r2SCAN shifted to the HSE06 gap predicts that irarsite (IrAsS) (space group P2_13) has an absorption coefficient at 589 nm from direct transitions of 0.00 per μm and a limiting efficiency of a 0.5-micrometre-thick solar cell based on the direct absorption spectrum of 4.7 %.